Compound  Symmetry  Theory  Result
rhombohedral BaCuZn<sub>2</sub>  R-3m  DFT-r2SCAN  interband ε2 (0.5 eV) 41; interband ε2 (0.75 eV) 36; interband ε2 (1 eV) 20; interband ε2 (1.25 eV) 16; interband ε2 (1.5 eV) 20; interband ε2 (2 eV) 8.0
tetragonal TiAg<sub>3</sub>  P4/nmm  DFT-r2SCAN  interband ε2 (3 eV) 4.1; interband ε2 (5 eV) 5.0
cubic CaYAgAl  F-43m  DFT-r2SCAN  interband ε2 (0.5 eV) 50; interband ε2 (0.75 eV) 27; interband ε2 (1 eV) 18; interband ε2 (1.25 eV) 9.1; interband ε2 (1.5 eV) 8.4; interband ε2 (2 eV) 11
TaSe2  P63mc  r²SCAN+rVV10  interband ε2 (3 eV) 3.2; interband ε2 (5 eV) 9.7
monoclinic TiMo<sub>3</sub>As<sub>4</sub>  Pm  DFT-r2SCAN  interband ε2 (3 eV) 16; interband ε2 (5 eV) 14
Ca3Ni2Cu2As4  P-3m1  DFT-r2SCAN  interband ε2 (3 eV) 8.8; interband ε2 (5 eV) 7.5
TbOsGa3  Pm-3m  DFT-r2SCAN  interband ε2 (0.5 eV) 42; interband ε2 (0.75 eV) 24; interband ε2 (1 eV) 17; interband ε2 (1.25 eV) 16; interband ε2 (1.5 eV) 18; interband ε2 (2 eV) 22
tetragonal YNiRu<sub>2</sub>B  P4/mmm  DFT-r2SCAN  interband ε2 (3 eV) 18; interband ε2 (5 eV) 10
hexagonal V<sub>4</sub>InC<sub>3</sub>  P6<sub>3</sub>/mmc  DFT-r2SCAN  interband ε2 (0.5 eV) 27; interband ε2 (0.75 eV) 28; interband ε2 (1 eV) 35; interband ε2 (1.25 eV) 57; interband ε2 (1.5 eV) 37; interband ε2 (2 eV) 22
La2Pd4InSn3  P-4m2  DFT-r2SCAN  interband ε2 (3 eV) 8.1; interband ε2 (5 eV) 7.0
rhombohedral Sc<sub>2</sub>InS  R3m  DFT-r2SCAN  interband ε2 (3 eV) 8.9; interband ε2 (5 eV) 7.1
YRh2Sn  P4/mmm  DFT-r2SCAN  interband ε2 (0.5 eV) 34; interband ε2 (0.75 eV) 31; interband ε2 (1 eV) 23; interband ε2 (1.25 eV) 21; interband ε2 (1.5 eV) 22; interband ε2 (2 eV) 27
orthorhombic La<sub>2</sub>Ni<sub>4</sub>In<sub>3</sub>  Cmce  DFT-r2SCAN  interband ε2 (3 eV) 14; interband ε2 (5 eV) 8.3
cubic LaPd<sub>4</sub>Sn<sub>12</sub>  Im-3  DFT-r2SCAN  interband ε2 (3 eV) 14; interband ε2 (5 eV) 4.9
Ni8Ge2B3  Pmmn  DFT-r2SCAN  interband ε2 (3 eV) 12; interband ε2 (5 eV) 9.5
orthorhombic Zr<sub>5</sub>Rh<sub>6</sub>Zn  Immm  DFT-r2SCAN  interband ε2 (3 eV) 16; interband ε2 (5 eV) 14